Calculated properties

HSE06+D3(BJ) run on vacancy-ordered double perovskite dicesium tin hexaiodide, (001) biaxial strain, ε = -2% finished: theoretical smallest direct gap = 0.543 eV
PET-MAD-S 1.6 (machine-learned potential) run on LaAsS₃ (#11) (remark: without LO-TO splitting) finished: highest zone-center phonon = 390 cm⁻¹
PET-OMAD-S (machine-learned potential) run on In₆P₂As₃Sb (#156), (0001) biaxial strain, ε = +2% finished: energy relative to the unstrained cell = 4.472 meV/atom, mean in-plane stress, positive in tension = 1.538 GPa
PBE+D3(BJ) run on VSnSe4 (P-3m1), +2.4% shear strain between [1-100] and [0001] finished: mean distance to the nearest neighbour = 2.611 Å, shortest distance from Se to its first shell of neighbours = 2.543 Å, longest distance from Se to its first shell of neighbours = 2.691 Å